Simulation summary

With r2SCAN+rVV10, we obtain for a short-circuited Ru(0001)/Hf$_{0.5}$Zr$_{0.5}$O$_2$(111)/Ru(0001) capacitor with a polar Pca2_1 film (6 cation planes thick, ordered alloy, hcp Ru strained to fit the film, abrupt single-domain model, polarization counted from cubic fluorite, polarized from bottom to top, with one added H atom just under cation plane 3 from the bottom (by its place in the cubic fluorite), one per 45 Å², neutral cell) (remark: not checked against measurements) a formation energy of the added H (relative to H2 at 0 K, uncorrected) of 0.92 eV, a defect-to-bottom-electrode electron transfer (Bader, electrode atoms only) of 0.19, a defect-to-top-electrode electron transfer (Bader, electrode atoms only) of 0.13 and a Bader charge of the added H of 0.59 e.